Relaxed structures from a DFT study of these cases:
- Cu on Ga's site with added H near the interface of amorphous HfO2 on amorphous InGaZnO4
- Cu on Ga's site near the interface of amorphous HfO2 on amorphous InGaZnO4

They can include metastable forms and reference structures, such as a clean host or a free molecule. Learned potentials proposed many of the starting structures, and made any amorphous part.

A periodic cell (CuGa19HHf40In20O160Zn20, net moment 1 μB), relaxed in r2SCAN:
261
Lattice="11 0 0 0 11 0 0 0 26.3517" pbc="T T T"
O 7.87 1.051 0.061
O 6.054 8.397 0.105
In 1.726 9.318 0.233
O 4.387 5.705 0.426
O 5.188 0.082 0.466
Ga 0.874 4.341 0.716
O 3.44 8.266 0.664
In 9.529 2.163 0.888
O 10.383 5.6 0.882
Zn 5.243 2.022 0.986
O 0.211 7.964 1.125
O 7.629 9.781 1.535
Zn 6.978 7.489 1.583
O 7.183 5.419 1.689
In 4.852 9.562 1.821
In 1.886 1.048 1.901
In 9.698 9.555 1.86
O 0.747 10.297 1.853
O 0.76 2.849 1.986
O 1.849 5.37 1.987
Zn 7.266 0.59 2.091
O 3.662 2.163 2.188
Ga 9.001 5.511 2.227
In 3.646 6.599 2.189
O 8.779 7.452 2.311
O 6.613 2.412 2.366
Ga 0.661 6.776 2.48
O 9.229 3.664 2.636
O 9.251 0.87 2.66
O 5.363 7.739 2.781
O 3.211 10.456 2.819
Zn 2.96 3.781 2.903
Zn 6.197 4.203 2.907
O 1.998 7.83 3.14
O 5.85 10.845 3.432
O 4.519 4.892 3.476
O 10.465 5.931 3.64
Ga 1.638 9.624 3.577
Zn 4.248 0.95 3.697
Zn 8.159 2.447 3.849
In 0.105 3.845 3.793
O 10.318 9.288 3.927
O 1.222 0.62 4.093
O 7.672 5.961 4.544
In 9.113 7.598 4.52
In 10.184 0.369 4.596
O 1.999 4 4.59
In 5.798 7.14 4.742
Ga 6.812 10.359 4.897
O 6.786 3.255 5.036
O 3.695 6.822 4.981
O 7.27 8.628 5.009
O 10.183 2.633 5.189
O 8.156 0.653 5.252
O 3.756 1.742 5.379
O 2.101 9.455 5.438
In 3.649 4.8 5.571
Ga 7.275 4.787 5.915
In 2.033 0.632 6.077
Zn 5.438 2.155 6.068
Ga 3.009 8.02 6.144
O 5.645 5.579 6.336
O 5.974 0.058 6.413
O 9.899 7.52 6.473
O 10.959 10.729 6.489
O 4.741 8.472 6.798
Zn 0.385 8.791 6.762
Ga 10.619 3.054 6.938
Ga 7.738 0.981 7.1
O 0.079 4.768 7.391
O 8.347 4.867 7.416
O 1.789 7.411 7.355
O 1 1.925 7.586
O 3.292 4.458 7.6
Ga 9.762 6.092 7.577
Ga 4.852 10.133 7.562
O 6.468 2.269 7.706
Zn 5.571 6.947 7.74
O 3.143 10.803 7.73
O 9.193 2.149 7.763
Zn 1.741 5.601 8.081
O 8.435 10.586 8.091
In 10.395 0.382 8.425
O 7.221 7.242 8.683
O 0.601 9.551 8.828
In 7.821 3.446 8.992
Zn 2.03 2.272 9.133
O 5.69 10.45 9.185
Ga 4.24 4.499 9.267
O 4.574 6.38 9.296
O 10.287 6.684 9.306
In 7.624 9.148 9.285
Ga 2.363 10.035 9.26
Zn 5.527 1.441 9.393
O 3.96 2.627 9.566
O 3.575 8.832 9.833
O 6.104 4.388 10.066
O 2.364 5.448 10.051
Ga 10.941 8.329 10.067
O 7.221 1.841 10.243
O 2.218 0.488 10.337
O 10.175 0.916 10.395
O 9.204 3.923 10.489
Ga 3.154 7.146 10.502
In 6.364 6.543 10.577
O 9.336 9.035 10.609
Ga 9.667 5.676 10.738
O 1.363 2.832 10.894
Cu 4.99 9.741 10.893
O 1.4 7.911 11.109
O 6.658 8.693 11.117
In 8.418 0.62 11.37
Zn 0.685 0.568 11.597
In 3.279 1.981 11.606
Ga 1.674 4.501 11.598
O 8.216 6.353 11.614
Zn 6.494 3.057 11.828
O 5.239 1.383 11.893
O 0.005 5.28 11.925
O 4.53 6.862 11.906
O 3.458 4.071 12.092
H 5.17 0.566 12.443
In 9.832 3.243 12.441
In 8.564 8.408 12.527
O 0.261 9.943 12.587
O 4.561 9.86 12.724
O 7.952 2.148 12.886
Ga 4.457 5.32 12.901
Ga 1.022 8.317 12.979
O 8.116 10.491 13.041
O 6.139 4.514 13.145
O 10.749 1.553 13.173
O 2.563 1.002 13.294
O 10.372 7.486 13.406
Zn 5.558 8.388 13.366
O 2.005 6.691 13.465
O 1.148 3.903 13.578
Zn 7.738 5.755 13.68
O 7.181 7.585 13.806
O 9.379 4.598 13.99
Zn 10.224 10.711 13.955
Hf 0.216 5.718 14.141
Zn 3.284 10.317 14.108
Hf 1.388 2.12 14.468
Hf 7.426 0.97 14.633
O 4.247 5.53 14.738
O 1.888 8.887 14.694
O 5.651 2.258 15.063
O 4.691 8.268 15.2
Hf 2.995 7.143 15.263
Hf 5.662 4.238 15.385
O 8.95 10.875 15.423
O 0.647 0.32 15.517
O 8.417 2.356 15.727
O 7.335 5.202 15.675
O 6.086 10.838 15.716
O 2.858 2.614 15.831
O 1.639 5.657 15.834
O 0.06 2.801 15.927
O 10.185 6.016 15.922
O 3.349 10.739 16.03
Hf 9.181 4.267 16.196
Hf 4.516 1.269 16.512
Hf 9.99 1.157 16.588
Hf 5.812 9.029 16.714
Hf 1.312 9.75 16.698
O 7.505 8.077 16.901
O 2.398 7.876 17.115
O 10.804 8.274 17.111
O 5.373 4.265 17.323
Hf 0.59 6.42 17.442
Hf 1.762 3.363 17.471
O 10.882 4.342 17.653
O 5.06 7.388 17.83
O 10.482 10.609 17.836
O 5.842 1.462 18.029
O 8.298 4.617 17.962
Hf 6.74 6.104 18.119
Hf 9.033 8.768 18.118
O 9.323 1.991 18.31
O 3.464 2.284 18.253
O 2.257 10.278 18.331
O 2.112 5.151 18.549
O 5.11 9.901 18.492
O 1.022 1.986 18.647
O 7.968 10.419 18.564
Hf 3.543 8.5 18.987
Hf 5.214 3.213 19.139
O 8.109 7.187 19.168
Hf 9.825 3.792 19.306
O 10.583 6.127 19.313
Hf 9.656 0.43 19.648
Hf 6.303 0.242 19.731
Hf 2.551 0.848 19.671
O 5.833 5.3 19.674
O 1.658 7.775 19.666
O 9.969 8.913 19.968
O 6.839 2.503 20.153
O 4.551 1.267 20.361
Hf 1.383 5.769 20.367
O 8.63 4.79 20.542
O 0.505 0.168 20.606
O 4.266 7.591 20.625
O 2.991 9.921 20.596
O 0.428 4.035 20.72
O 9.68 2.215 20.771
O 4.165 3.828 20.778
O 8.096 0.175 20.928
Hf 9.254 6.71 20.893
Hf 0.789 9.119 21.024
O 2.265 1.996 21.378
O 5.974 9.917 21.429
Hf 4.677 5.719 21.57
Hf 7.535 3.532 21.726
O 0.161 7.026 21.742
O 7.891 7.83 21.846
Hf 0.377 2.243 21.872
O 2.553 5.937 21.976
Hf 4.176 9.221 22.236
Hf 4.123 2.33 22.309
O 6.514 5.2 22.269
Hf 7.889 9.778 22.391
O 2.074 8.688 22.591
O 10.059 9.551 22.564
O 4.022 0.219 22.83
O 6.157 2.415 22.869
O 8.961 5.655 22.864
O 5.082 7.382 23.072
O 4.149 4.284 23.199
O 8.705 2.901 23.26
O 0.602 0.813 23.448
Hf 1.53 6.961 23.443
O 0.402 3.398 23.518
Hf 7.252 6.72 23.549
O 8.508 0.116 24.014
O 7.249 8.758 24.114
O 3.257 2.117 24.288
Hf 9.684 4.424 24.346
Hf 10.392 10.415 24.367
O 3.958 9.26 24.5
O 6.114 0.304 24.562
Hf 7.305 1.993 24.576
O 0.097 6.021 24.598
O 2.952 6.335 24.695
Hf 4.118 0.236 24.858
O 5.893 5.835 24.871
O 0.61 8.629 24.882
Hf 1.195 2.061 24.999
Hf 3.997 4.343 25.164
O 8.486 6.347 25.265
Hf 4.582 7.415 25.302
O 8.235 3.602 25.617
O 5.567 3.061 25.719
Hf 7.265 10.024 25.789
O 10.787 0.805 25.919
O 10.741 3.342 25.923
Hf 10.155 7.271 25.865
O 9.297 9.249 25.907
O 2.257 3.687 26.004
O 2.377 0.384 26.108
Zn 6.845 4.83 26.238

A periodic cell (CuGa19HHf40In20O160Zn20, charge +1), relaxed in r2SCAN:
261
Lattice="11 0 0 0 11 0 0 0 26.3517" pbc="T T T"
O 7.831 1.051 0.075
O 6.015 8.403 0.119
In 1.698 9.324 0.227
O 4.362 5.703 0.426
O 5.158 0.086 0.463
Ga 0.85 4.34 0.719
O 3.406 8.268 0.659
In 9.495 2.17 0.88
O 10.362 5.602 0.883
Zn 5.212 2.022 0.992
O 0.191 7.963 1.126
O 7.601 9.775 1.545
Zn 6.95 7.502 1.595
O 7.155 5.431 1.694
In 4.818 9.56 1.813
In 1.857 1.047 1.891
In 9.67 9.553 1.86
O 0.717 10.297 1.853
O 0.731 2.845 1.985
O 1.824 5.362 2
Zn 7.238 0.589 2.092
O 3.633 2.159 2.195
Ga 8.976 5.511 2.222
In 3.614 6.6 2.178
O 8.754 7.449 2.318
O 6.574 2.408 2.386
Ga 0.634 6.773 2.482
O 9.203 3.668 2.633
O 9.221 0.877 2.662
O 5.323 7.736 2.791
O 3.178 10.45 2.818
Zn 2.936 3.782 2.901
Zn 6.173 4.209 2.89
O 1.974 7.823 3.146
O 5.817 10.836 3.429
O 4.503 4.882 3.495
O 10.441 5.927 3.646
Ga 1.607 9.617 3.57
Zn 4.21 0.94 3.695
Zn 8.134 2.451 3.832
In 0.08 3.84 3.788
O 10.287 9.279 3.932
O 1.196 0.603 4.1
In 9.082 7.585 4.521
In 10.159 0.355 4.591
O 1.974 3.963 4.596
O 7.648 5.943 4.559
In 5.758 7.102 4.735
Ga 6.783 10.324 4.876
O 3.647 6.779 4.997
O 7.231 8.595 5.023
O 6.791 3.245 5.063
O 8.129 0.619 5.235
O 10.16 2.611 5.18
O 3.736 1.705 5.4
O 2.047 9.428 5.444
In 3.626 4.759 5.575
Ga 7.257 4.785 5.942
Zn 5.442 2.132 6.02
In 1.994 0.608 6.078
Ga 2.954 7.986 6.135
O 5.953 0.029 6.404
O 5.628 5.583 6.37
O 9.877 7.505 6.482
O 10.915 10.726 6.515
O 4.689 8.445 6.787
Zn 0.347 8.796 6.755
Ga 10.621 3.015 6.917
Ga 7.744 0.946 7.063
O 0.083 4.729 7.357
O 1.767 7.417 7.404
O 8.308 4.904 7.467
Ga 4.797 10.114 7.502
O 0.973 1.888 7.6
O 3.246 4.4 7.601
Ga 9.79 6.052 7.554
O 6.484 2.232 7.672
O 3.095 10.769 7.735
O 9.186 2.13 7.761
Zn 5.521 6.957 7.76
Zn 1.725 5.588 8.078
O 8.422 10.562 8.077
In 10.363 0.373 8.477
O 7.044 7.361 8.888
O 0.584 9.538 8.866
In 7.833 3.382 8.986
Zn 2.019 2.243 9.118
O 5.612 10.44 9.145
Zn 5.527 1.456 9.267
Ga 4.171 4.454 9.266
O 4.519 6.352 9.285
O 10.304 6.627 9.296
Ga 2.347 10.012 9.276
In 7.67 9.206 9.372
O 3.942 2.546 9.544
O 6.059 4.318 9.927
O 3.636 8.888 9.922
O 2.348 5.421 10.034
Ga 10.97 8.251 10.061
O 7.113 1.853 10.29
O 2.186 0.446 10.365
O 9.991 0.844 10.464
O 9.146 3.916 10.519
Ga 3.192 7.12 10.505
In 6.362 6.288 10.573
O 9.364 8.908 10.663
Ga 9.674 5.653 10.754
Cu 5.029 9.777 10.812
O 1.373 2.774 10.885
O 1.467 7.885 11.083
O 6.818 9.768 11.262
Zn 0.588 0.538 11.543
In 8.171 0.499 11.452
In 3.322 1.896 11.569
Ga 1.707 4.442 11.571
O 8.209 6.402 11.573
O 4.65 6.815 11.848
Zn 6.522 3.046 11.863
O 3.554 4.054 11.933
O 0.034 5.23 11.906
O 5.283 1.524 12.207
In 9.833 3.153 12.411
O 4.419 9.541 12.522
O 0.342 9.922 12.614
In 8.815 8.477 12.686
O 8.01 2.101 12.928
Ga 4.452 5.287 12.877
Ga 1.151 8.32 12.983
O 6.184 4.562 13.068
H 5.136 1.454 13.163
O 10.937 1.591 13.185
Zn 5.602 8.33 13.328
O 8.475 10.512 13.27
O 2.784 0.955 13.356
O 10.516 7.446 13.403
O 1.375 3.936 13.513
O 2.109 6.702 13.477
Zn 7.79 5.762 13.593
O 7.266 7.63 13.706
O 9.456 4.586 13.938
Hf 0.314 5.653 14.112
Zn 3.393 10.255 14.136
Zn 10.442 10.794 14.05
Hf 1.575 2.15 14.427
O 4.277 5.523 14.7
O 1.952 8.896 14.732
Hf 7.705 0.958 14.764
O 5.825 2.277 15.062
O 4.723 8.271 15.115
Hf 3.039 7.13 15.306
Hf 5.696 4.251 15.369
O 0.886 0.36 15.587
O 7.363 5.24 15.556
O 9.25 10.977 15.612
O 8.67 2.422 15.791
O 3.067 2.68 15.785
O 6.345 10.862 15.753
O 0.33 2.894 15.857
O 1.701 5.596 15.859
O 10.258 6.049 15.854
O 3.753 10.662 16.031
Hf 9.164 4.373 16.165
Hf 4.638 1.342 16.505
Hf 10.292 1.318 16.749
Hf 5.721 9.143 16.692
Hf 1.217 9.695 16.753
O 7.416 8.156 16.929
O 2.325 7.858 17.118
O 10.733 8.264 17.128
O 5.426 4.312 17.302
Hf 1.838 3.439 17.377
Hf 0.573 6.415 17.436
O 10.847 4.328 17.63
O 4.956 7.425 17.76
O 8.261 4.729 17.916
O 10.519 10.615 17.916
O 5.87 1.502 18.058
Hf 6.679 6.193 18.129
Hf 8.976 8.824 18.126
O 1.034 1.896 18.335
O 3.476 2.362 18.257
O 2.305 10.28 18.263
O 9.325 2.018 18.382
O 2.083 5.196 18.543
O 5.124 9.905 18.552
O 7.956 10.472 18.633
Hf 3.511 8.519 18.99
Hf 5.218 3.27 19.153
O 8.057 7.251 19.177
Hf 9.773 3.859 19.308
O 10.548 6.134 19.294
Hf 2.532 0.87 19.619
Hf 9.585 0.464 19.699
O 5.766 5.38 19.664
O 1.618 7.811 19.67
Hf 6.269 0.256 19.775
O 9.927 8.898 19.989
O 6.822 2.569 20.18
O 4.527 1.289 20.35
Hf 1.347 5.796 20.365
O 8.566 4.852 20.516
O 0.473 0.222 20.575
O 4.226 7.63 20.634
O 2.942 9.969 20.58
O 0.419 4.028 20.651
O 9.628 2.277 20.822
O 4.152 3.855 20.779
Hf 9.22 6.762 20.88
O 8.043 0.224 20.997
Hf 0.747 9.158 21.028
O 2.237 2.027 21.312
O 5.942 9.925 21.456
Hf 4.641 5.747 21.58
O 0.125 7.03 21.74
Hf 7.547 3.564 21.762
Hf 0.357 2.263 21.871
O 7.867 7.844 21.873
O 2.516 5.954 21.972
Hf 4.13 9.241 22.236
Hf 4.096 2.351 22.297
O 6.474 5.217 22.266
Hf 7.844 9.793 22.427
O 2.034 8.707 22.581
O 10.036 9.581 22.556
O 3.984 0.24 22.823
O 6.129 2.443 22.873
O 8.914 5.615 22.857
O 5.042 7.396 23.076
O 4.109 4.301 23.196
O 8.672 2.897 23.317
O 0.578 0.828 23.438
Hf 1.496 6.976 23.443
O 0.379 3.419 23.51
Hf 7.223 6.715 23.551
O 8.477 0.104 24.043
O 7.21 8.751 24.136
O 3.224 2.133 24.276
Hf 9.649 4.434 24.372
Hf 10.368 10.428 24.372
O 3.922 9.275 24.495
O 6.085 0.305 24.555
Hf 7.254 2.009 24.598
O 0.064 6.034 24.592
O 2.919 6.349 24.697
Hf 4.088 0.251 24.851
O 5.861 5.841 24.871
O 0.58 8.637 24.879
Hf 1.168 2.074 24.991
Hf 3.966 4.35 25.161
O 8.466 6.337 25.261
Hf 4.552 7.428 25.294
O 5.533 3.058 25.719
O 8.207 3.605 25.665
Hf 7.235 10.028 25.797
O 10.761 0.814 25.915
O 10.72 3.347 25.921
Hf 10.129 7.279 25.867
O 9.272 9.25 25.916
O 2.233 3.692 26.008
O 2.349 0.394 26.105
Zn 6.812 4.845 26.243

A periodic cell (CuGa19HHf40In20O160Zn20, charge +1), relaxed in r2SCAN:
261
Lattice="11 0 0 0 11 0 0 0 26.3517" pbc="T T T"
O 7.827 1.048 0.074
O 6.013 8.4 0.117
In 1.697 9.321 0.223
O 4.357 5.702 0.426
O 5.157 0.083 0.459
Ga 0.848 4.339 0.714
O 3.406 8.267 0.66
In 9.493 2.168 0.881
O 10.357 5.598 0.88
Zn 5.216 2.017 0.992
O 0.191 7.96 1.123
O 7.599 9.772 1.544
Zn 6.953 7.505 1.593
O 7.155 5.432 1.69
In 4.819 9.56 1.814
O 0.721 10.294 1.85
In 1.86 1.046 1.891
In 9.672 9.555 1.858
O 0.731 2.843 1.979
O 1.823 5.362 1.992
Zn 7.243 0.587 2.094
O 3.636 2.158 2.191
Ga 8.975 5.508 2.223
In 3.613 6.602 2.179
O 8.757 7.448 2.314
O 6.575 2.406 2.392
Ga 0.634 6.772 2.48
O 9.199 3.663 2.633
O 9.226 0.867 2.655
O 5.327 7.736 2.787
O 3.182 10.453 2.819
Zn 2.933 3.783 2.887
Zn 6.171 4.208 2.879
O 1.974 7.822 3.144
O 5.821 10.835 3.426
O 4.503 4.881 3.484
O 10.442 5.925 3.643
Ga 1.61 9.617 3.566
Zn 4.219 0.946 3.697
Zn 8.131 2.454 3.845
In 0.081 3.838 3.782
O 10.294 9.278 3.928
O 1.198 0.608 4.095
In 9.088 7.585 4.517
In 10.162 0.355 4.589
O 1.976 3.964 4.584
O 7.652 5.941 4.552
In 5.767 7.106 4.731
Ga 6.791 10.327 4.873
O 3.656 6.786 4.986
O 7.239 8.598 5.019
O 6.788 3.236 5.083
O 8.136 0.621 5.236
O 10.155 2.613 5.172
O 3.743 1.709 5.401
O 2.058 9.434 5.437
In 3.631 4.763 5.556
Ga 7.259 4.786 5.939
In 2.002 0.61 6.071
Zn 5.438 2.13 6.058
Ga 2.964 7.992 6.127
O 5.961 0.028 6.399
O 5.632 5.589 6.363
O 9.88 7.511 6.479
O 10.928 10.725 6.508
O 4.695 8.452 6.785
Zn 0.356 8.796 6.753
Ga 10.618 3.021 6.908
Ga 7.746 0.946 7.069
O 0.09 4.734 7.344
O 1.775 7.424 7.395
O 8.32 4.901 7.456
Ga 9.796 6.054 7.546
Ga 4.808 10.122 7.501
O 0.975 1.895 7.584
O 3.247 4.416 7.577
O 6.482 2.208 7.705
O 3.103 10.768 7.733
O 9.192 2.131 7.757
Zn 5.526 6.962 7.752
Zn 1.727 5.597 8.069
O 8.444 10.562 8.073
In 10.383 0.381 8.466
O 7.058 7.346 8.873
O 0.594 9.534 8.861
In 7.839 3.388 8.985
Zn 2.022 2.269 9.096
O 5.637 10.428 9.137
Ga 4.192 4.457 9.221
O 4.515 6.372 9.279
O 10.311 6.629 9.287
In 7.7 9.184 9.345
Ga 2.355 10.022 9.275
Zn 5.543 1.456 9.36
O 3.933 2.565 9.527
O 6.057 4.334 9.847
O 2.349 5.435 10.023
O 3.636 8.911 9.962
Ga 10.982 8.248 10.057
O 2.156 0.465 10.343
O 7.175 1.879 10.317
O 10.017 0.839 10.457
O 9.185 3.91 10.502
Ga 3.195 7.125 10.497
In 6.362 6.275 10.555
Ga 9.685 5.651 10.744
O 9.376 8.899 10.668
Cu 5.071 9.772 10.803
O 1.346 2.804 10.859
O 1.471 7.883 11.087
O 6.86 9.752 11.235
In 8.219 0.464 11.441
Zn 0.593 0.5 11.548
In 3.26 1.923 11.56
Ga 1.705 4.463 11.552
O 8.207 6.381 11.557
O 5.225 1.33 11.906
O 3.546 4.048 11.93
O 0.044 5.255 11.904
O 4.654 6.823 11.854
Zn 6.5 2.916 11.95
In 9.845 3.128 12.383
H 5.151 0.615 12.56
O 4.526 9.647 12.56
O 0.344 9.905 12.626
In 8.801 8.448 12.686
O 8.012 2.05 12.946
Ga 4.458 5.276 12.866
O 6.167 4.495 13.04
Ga 1.137 8.298 12.987
O 10.939 1.573 13.18
O 2.779 0.94 13.343
Zn 5.596 8.309 13.34
O 8.476 10.482 13.275
O 10.506 7.432 13.413
O 1.369 3.917 13.498
O 2.103 6.687 13.479
Zn 7.782 5.712 13.56
O 7.254 7.579 13.69
O 9.458 4.555 13.917
Hf 0.309 5.63 14.104
Zn 10.44 10.777 14.058
Zn 3.357 10.247 14.157
Hf 1.583 2.139 14.422
O 4.277 5.514 14.685
O 1.945 8.878 14.736
Hf 7.713 0.941 14.784
O 5.866 2.27 15.095
O 4.713 8.249 15.116
Hf 3.03 7.11 15.308
Hf 5.679 4.233 15.377
O 7.355 5.204 15.52
O 0.896 0.343 15.589
O 9.261 10.961 15.624
O 8.694 2.405 15.798
O 3.086 2.672 15.774
O 10.252 6.029 15.843
O 6.349 10.841 15.762
O 0.351 2.88 15.855
O 1.699 5.569 15.86
O 3.768 10.639 16.037
Hf 9.147 4.364 16.157
Hf 4.652 1.327 16.498
Hf 5.702 9.131 16.695
Hf 10.308 1.312 16.757
Hf 1.198 9.675 16.761
O 7.397 8.139 16.936
O 2.306 7.84 17.118
O 10.713 8.244 17.129
O 5.422 4.322 17.311
Hf 1.843 3.432 17.369
Hf 0.559 6.395 17.431
O 10.836 4.311 17.625
O 4.936 7.415 17.766
O 8.248 4.729 17.905
O 10.518 10.601 17.921
O 5.869 1.494 18.061
Hf 6.663 6.19 18.141
Hf 8.963 8.812 18.129
O 1.035 1.883 18.324
O 3.474 2.356 18.253
O 2.298 10.266 18.261
O 9.325 2.005 18.384
O 2.073 5.186 18.541
O 5.116 9.895 18.557
O 7.949 10.462 18.635
Hf 3.499 8.51 18.994
Hf 5.211 3.262 19.156
O 8.046 7.245 19.185
Hf 9.765 3.85 19.306
O 10.54 6.123 19.291
Hf 2.528 0.862 19.615
Hf 9.577 0.453 19.702
O 5.755 5.378 19.676
O 1.61 7.804 19.675
Hf 6.262 0.246 19.777
O 9.919 8.889 19.989
O 6.817 2.566 20.18
O 4.521 1.284 20.348
Hf 1.339 5.789 20.363
O 8.556 4.844 20.51
O 0.467 0.216 20.574
O 0.411 4.019 20.646
O 4.217 7.625 20.639
O 2.935 9.964 20.58
O 9.621 2.269 20.823
O 4.144 3.848 20.779
Hf 9.214 6.752 20.882
O 8.035 0.218 20.998
Hf 0.738 9.152 21.031
O 2.232 2.019 21.307
O 5.936 9.917 21.457
Hf 4.633 5.74 21.584
O 0.118 7.021 21.74
Hf 7.542 3.56 21.763
Hf 0.352 2.255 21.868
O 7.864 7.838 21.875
O 2.508 5.944 21.971
Hf 4.123 9.235 22.238
Hf 4.09 2.345 22.297
O 6.468 5.211 22.268
Hf 7.838 9.787 22.429
O 2.028 8.7 22.58
O 10.032 9.576 22.555
O 3.979 0.234 22.821
O 6.123 2.438 22.872
O 8.908 5.605 22.853
O 5.038 7.391 23.077
O 4.104 4.296 23.197
O 8.667 2.89 23.317
O 0.575 0.821 23.437
Hf 1.491 6.969 23.443
O 0.375 3.413 23.506
Hf 7.218 6.71 23.551
O 8.473 0.097 24.044
O 7.206 8.746 24.137
O 3.22 2.127 24.274
Hf 9.646 4.427 24.37
Hf 10.365 10.423 24.372
O 3.915 9.271 24.494
O 6.082 0.3 24.552
Hf 7.249 2.006 24.599
O 0.059 6.029 24.591
O 2.915 6.346 24.697
Hf 4.085 0.247 24.85
O 5.856 5.836 24.871
O 0.576 8.632 24.878
Hf 1.165 2.069 24.989
Hf 3.965 4.347 25.162
O 8.462 6.332 25.258
Hf 4.549 7.425 25.295
O 5.531 3.053 25.718
O 8.205 3.601 25.665
Hf 7.232 10.025 25.796
O 10.758 0.809 25.913
O 10.718 3.342 25.918
Hf 10.125 7.275 25.868
O 9.269 9.246 25.916
O 2.231 3.688 26.005
O 2.347 0.391 26.103
Zn 6.816 4.848 26.239
